Calculated properties

cubic strontium titanium oxide (No. 221), applied [110]–[001] shear of +3.38% by DFT (LDA) -> computed lowest direct bandgap 1.973 eV [experiment: unstrained SrTiO3 (cubic perovskite, Pm-3m): smallest direct gap 3.75 eV (Γ-Γ)]
SeOF2 (Pca21) by MGGAC -> computed lowest direct bandgap 4.925 eV
SrSnF₆ (No. 149) by DFT-HSE06 -> computed lowest direct bandgap 8.057 eV
MgCdZnO₃ (No. 164), -2% uniaxial strain parallel to [0001] by HSEsol -> computed lowest direct bandgap 2.685 eV
ottemannite (tin sesquisulfide), uniaxial strain ∥ [010]: +1.5%, transverse dimensions constant by PBEsol0 -> computed lowest direct bandgap 2.028 eV, E_strain 1.564 meV per atom, uniaxial stress (tension positive) 1.398 GPa
Mg₂ZnO₃ (No. 71), +0.8% uniaxial strain parallel to [001] by DFT-PBEsol -> computed lowest direct bandgap 3.492 eV
Mg4ZnS5 (R3m) by DFT-HSE06 -> computed lowest direct bandgap 3.859 eV
ZrSn₂S₂Se₄ (No. 156), -1.2% uniaxial strain parallel to [0001] by DFT (LDA) -> computed lowest direct bandgap 0.760 eV
Ca₃Al₂Te₆ (No. 146) by DFT-HSE06 -> computed lowest direct bandgap 1.504 eV
SrPb₅Se₆ (No. 12), under 1.5 GPa by AM05 -> computed lowest direct bandgap 0.948 eV
ordered CdS₀.₂Te₀.₈ (No. 160), same cell size and shape as Hg₅STe₄ by HSE03+SOC -> computed lowest direct bandgap 0.651 eV
MgCdSTe (No. 25), (001) biaxial strain, ε = -3% by MVS -> computed lowest direct bandgap 2.045 eV
rhombohedral barium titanium oxide by RS-DDH -> computed lowest direct bandgap 4.227 eV [experiment: BaTiO3 (tetragonal, P4mm): smallest direct gap 3.13 eV (single crystal, 298 K, from k^2 extrapolation, optical absorption edge)]
Ga₂AlNP₂ (No. 44), under 4 GPa by WC -> computed lowest direct bandgap 0.421 eV
Mg₂Zn₅STe₆ (No. 160) by DFT-HSE06 -> computed lowest direct bandgap 1.434 eV
Cd₂OSe (No. 122) by PBE0 -> computed lowest direct bandgap 1.476 eV